DFT results

Compound & Symmetry & Case & experiment & Method & Remark & Mean electron mass [electron masses] \\
\hline
yttrium metaborate & No. 72 & - & - & PBEsol & - & 0.87 \\
ordered Ga0.25Al0.75N & No. 12 & -1% biaxial strain in the (001) plane & - & PBEsol & - & 0.29 \\
monoclinic cesium bisulfate & - & -1.5% biaxial strain in the (100) plane & - & PBE+D3(BJ) & - & 0.48 \\
ordered Ga0.5In0.5N & No. 166 & - & - & PBEsol & - & 0.31 \\
InGaAlN3 & P3m1 & -2.25% biaxial strain in the (0001) plane & - & PBE & - & 0.13 \\
GeSi11 & No. 25 & - & - & optB88-vdW & doubtful & 0.27 \\
TlO4Cl & No. 216 & +3% biaxial strain in the (001) plane & - & GLLB-SC & - & 0.92 \\
WMoS4 & P-6m2 & +1.5% biaxial strain in the (0001) plane & - & optB88-vdW & - & 0.66 \\
La2Ag2Ti3O10 & No. 139 & - & - & LDA & - & 0.56 \\
InAlPAs & No. 25 & - & - & PBEsol & - & 0.10 \\
21R-SiC & R3m & +1.5% uniaxial strain along [0001], other dimensions held & unstrained SiC (α, P63mc): electron mass = 0.62 m_e (weighted average over directions) & PBE+D3(BJ) & - & 0.52 \\
W2Mo2S7Se & No. 6 & - & - & GLLB-SC & - & 0.65 \\